First-principles data

compound & space group & method & result \\
\hline
monoclinic Ni$_3$MnP$_4$O$_{16}$ & Pm, #6 & r2SCAN+U & elastic modulus c$_{46}$ -2.0 GPa \\
triclinic CrAlGd$_3$S$_7$ & P1, #1 & r²SCAN & elastic modulus c$_{11}$ 95.2 GPa; elastic modulus c$_{12}$ 47.9 GPa; elastic modulus c$_{13}$ 46.5 GPa; elastic modulus c$_{22}$ 112 GPa; elastic modulus c$_{23}$ 36.4 GPa; elastic modulus c$_{33}$ 112 GPa \\
Sr3Mg4Si4 & Immm & r²SCAN & elastic modulus c$_{44}$ 42.9 GPa; elastic modulus c$_{55}$ 42.4 GPa; elastic modulus c$_{66}$ 48.4 GPa \\
orthorhombic PdErP & Pnma, #62 & r²SCAN & elastic modulus c$_{11}$ 178 GPa; elastic modulus c$_{12}$ 91.4 GPa; elastic modulus c$_{13}$ 77.0 GPa; elastic modulus c$_{22}$ 226 GPa; elastic modulus c$_{23}$ 104 GPa; elastic modulus c$_{33}$ 237 GPa \\
tetragonal AlNbPd$_2$ & P4/mmm, #123 & r²SCAN & elastic modulus c$_{11}$ 287 GPa; elastic modulus c$_{12}$ 118 GPa; elastic modulus c$_{13}$ 163 GPa; elastic modulus c$_{33}$ 251 GPa; elastic modulus c$_{44}$ 114 GPa; elastic modulus c$_{66}$ 58.1 GPa \\
orthorhombic Ga$_2$Pt$_2$Mg & Pmmn, #59 & r²SCAN & elastic modulus c$_{11}$ 177 GPa; elastic modulus c$_{12}$ 96.8 GPa; elastic modulus c$_{13}$ 139 GPa; elastic modulus c$_{22}$ 189 GPa; elastic modulus c$_{23}$ 98.5 GPa; elastic modulus c$_{33}$ 171 GPa \\
triclinic CrCu$_2$Ba$_2$F$_{12}$ & P-1, #2 & r2SCAN+U & elastic modulus c$_{44}$ 36.1 GPa; elastic modulus c$_{55}$ 37.4 GPa; elastic modulus c$_{66}$ 28.8 GPa; elastic modulus c$_{14}$ -5.7 GPa; elastic modulus c$_{15}$ 3.7 GPa; elastic modulus c$_{16}$ 7.9 GPa \\
C5H6S4 & C2/c & r2SCAN+rVV10 & elastic modulus c$_{11}$ 13.8 GPa; elastic modulus c$_{12}$ 7.1 GPa; elastic modulus c$_{13}$ 12.2 GPa; elastic modulus c$_{22}$ 16.8 GPa; elastic modulus c$_{23}$ 5.6 GPa; elastic modulus c$_{33}$ 18.5 GPa \\
orthorhombic Sn$_2$NiMg$_8$ & Immm, #71 & r²SCAN & elastic modulus c$_{44}$ 22.6 GPa; elastic modulus c$_{55}$ 21.3 GPa; elastic modulus c$_{66}$ 32.5 GPa \\
CoBO3 & P-1 & r2SCAN+U & elastic modulus c$_{45}$ 12.8 GPa; elastic modulus c$_{46}$ -14.2 GPa; elastic modulus c$_{56}$ -12.7 GPa \\
monoclinic Zr$_4$ScN & C2/c, #15 & r²SCAN & elastic modulus c$_{46}$ 1.1 GPa \\
triclinic TiHf$_3$O$_8$ & P-1, #2 & r²SCAN & elastic modulus c$_{24}$ 29.7 GPa; elastic modulus c$_{25}$ 16.0 GPa; elastic modulus c$_{26}$ -23.8 GPa; elastic modulus c$_{34}$ 9.9 GPa; elastic modulus c$_{35}$ -8.7 GPa; elastic modulus c$_{36}$ 0.0 GPa \\